Within PBEsol on r2SCAN geometries, one impact of a neutral 25 eV Ne atom on bare Si(100), with buckled dimers (p(2×2)) (incident along the normal, aimed at a point 0.1 Å from the highest Si atom, on a line that passes 0.10 Å from Si at the top and 1.82 Å from Si 1.4 Å below the top, slab at 0 K, at the moment of the greatest force on the projectile) (remark: not checked against measurements; one trajectory, not a mean) is found to have a potential energy with respect to the substrate at rest and the projectile at infinite separation of 13.79 eV.